Simulation summary

Sr3Al2Ge3 [Cmcm] by r2SCAN => imaginary part of the interband dielectric function at 0.5 eV 18, imaginary part of the interband dielectric function at 0.75 eV 14, imaginary part of the interband dielectric function at 1 eV 14, imaginary part of the interband dielectric function at 1.25 eV 15, imaginary part of the interband dielectric function at 1.5 eV 16, imaginary part of the interband dielectric function at 2 eV 15
SrCu4Ag [F-43m] by r2SCAN => enthalpy of formation 0.00 eV per atom
Ag$_2$RhMg$_8$ [Immm, orthorhombic] by r2SCAN => λ at the reflectance dip 640 nm, R$_{min}$ at the reflectivity dip 57 %
LiNaPo [P4/nmm, tetragonal] by HSE06 => calculated band gap 1.95 eV